Calculations on Cr5Si (131) [Cmmm] (no spin) with DFT (r2SCAN) yield an E_vac − E_F of 5.0 eV.
With DFT (r2SCAN), we obtain for the (021) surface of VCr2C [Cmcm] (no spin) an E_vac − E_F of 4.6 eV.
With DFT (r2SCAN), we obtain for LiPd2Be (210) [Fm-3m] an E_vac − E_F of 3.7 eV.
With DFT (r2SCAN), we obtain for the (100) surface of In5Ge [Cmmm] an E_vac − E_F of 4.0 eV.
With DFT (r2SCAN), we obtain for Hf5ZrC4 (001) [C2/m] an E_vac − E_F of 3.3 eV.
With DFT (r2SCAN), we obtain for the (312) surface of tetragonal Mn2B [I4/mcm] an E_vac − E_F of 4.4 eV.
Calculations on the (11-22) surface of Nb2Cu3Ga [P63/mmc] with DFT (r2SCAN) yield an E_vac − E_F of 4.2 eV.
Calculations on Sc2NbN3 (10-12) [P-3m1] with DFT (r2SCAN) yield an E_vac − E_F of 2.5 eV.
With r²SCAN+rVV10, we obtain for ZrTi2 (21-31) [P6/mmm] an E_vac − E_F of 3.5 eV.
With r²SCAN+rVV10, we obtain for LiNdBi (111) [Pnma] an E_vac − E_F of 2.6 eV.
With DFT (r2SCAN), we obtain for LaPt2B (11-22) [P6_222] an E_vac − E_F of 3.5 eV.
Calculations on Ir2Sn2Si (0001) [P6_3/mmc] with DFT (r2SCAN) yield an E_vac − E_F of 3.8 eV.
With DFT (r2SCAN), we obtain for BeAlB (110) [F-43m] an E_vac − E_F of 4.4 eV.
With DFT (r2SCAN), we obtain for Sc2PdGe (211) [Fm-3m] an E_vac − E_F of 3.5 eV.
With DFT (r2SCAN), we obtain for Ti2GaN MAX phase (10-12) an E_vac − E_F of 3.6 eV.
Calculations on the (116) surface of ErFe2Si2 [I4/mmm] with DFT (r2SCAN) yield an E_vac − E_F of 4.1 eV.